{"compound": "YPt5AlGa", "space_group": "Fmm2", "method": "SOGGA11", "remark": "doubtful: it includes the strain energy of another functional's geometry", "enthalpy of mixing ΔH_mix from the I4/mmm end members YPt5Al2 and YPt5Ga2 [meV per atom]": 1.450}
{"compound": "ordered YPt5Al0.5Ga1.5", "space_group": "Amm2", "method": "SOGGA11", "remark": "doubtful: it includes the strain energy of another functional's geometry", "enthalpy of mixing ΔH_mix from the I4/mmm end members YPt5Al2 and YPt5Ga2 [meV per atom]": 0.871}